Q: What does WC give for SrPbO2 (P4/mmm) (remark: doubtful: it includes the strain energy of another functional's geometry)?
A: The energy of mixing from SrO and PbO in the Fm-3m structure is -45.99 meV/atom.

Q: What does GGA-PBEsol give for SrCoO₆At (P312, trigonal)?
A: The volume is 13.9 Å³/atom.

Task: estimate the r²SCAN result for the (1 0 1) surface of Zr₄TiZn (P4/mmm, tetragonal) (12.0 Å film).
Answer: surface energy 1.90 J/m2

Task: estimate the GGA-PBEsol result for Fe₃B₂ (P4/mbm, tetragonal).
Answer: elastic constant C13 202.2 GPa, elastic constant C33 335.4 GPa, elastic constant C44 203.8 GPa, largest spin moment on one atom 1.832 μB, Poisson's ratio (Hill average) 0.271 and longitudinal speed of sound in a polycrystal 7.695 km/s

Task: estimate the r2SCAN+SOC result for Zn replacing Al (next to 6 Al and 8 Ni) in PtNi₂CuAl₄ (P4mm, tetragonal) (1 in 16).
Answer: substitution energy 0.79 eV

Q: What does HSE06 give for the (1 0 0) surface of IrSnSe (P2₁/c, monoclinic) (11.8 Å film)?
A: The theoretical band gap is 0.51 eV.

Task: estimate the MACE-MPA-0 (machine-learned potential) result for Hf₃Ta₄C₇ (R3̄m, rhombohedral).
Answer: shear modulus (Hill average) 219.5 GPa, Young's modulus (Hill average) 540.8 GPa, elastic constant C11 616.6 GPa, elastic constant C12 184.0 GPa, elastic constant C13 204.0 GPa and elastic constant C33 606.9 GPa

Q: What does GGA-PBEsol give for a neutral missing Sc atom (next to 2 Sc, 4 Si and 8 Zn) in Sc₂Zn₃Si (Fmmm, orthorhombic) (36-atom cell)?
A: The density of states within about 0.4 eV of the Fermi level is 0.530 states/eV per atom.

Task: estimate the r2SCAN+D3(BJ)-ATM+SOC result for the (101̄0) surface of Sc₆ZnBi₂ (P6̄2m, hexagonal) (20.2 Å film) (remark: doubtful: it includes the strain energy of another functional's geometry).
Answer: surface energy 1.18 J/m2

Q: What does r²SCAN give for Mo replacing Sn in NiAs-type SnCu (1 in 16)?
A: The density of states within about 0.4 eV of the Fermi level is 0.356 states/eV per atom, the spin polarisation near the Fermi level is 0.75 %, the net spin moment of the cell is 2.987 μB and the largest spin moment on one atom is 2.451 μB.

Task: estimate the GGA-PBEsol result for Na substituting for Pd in PdAl (P213) (1 in 16).
Answer: density of states within about 0.4 eV of the Fermi level 0.245 states/eV per atom

Task: estimate the r²SCAN result for the (1 0 0) surface of V₇W₂Mo₂ (C2/m, monoclinic) (16.2 Å film).
Answer: mean distance to the nearest neighbour 2.541 Å, distance between the film's outermost nuclei 15.59 Å and shortest distance between two atoms 2.324 Å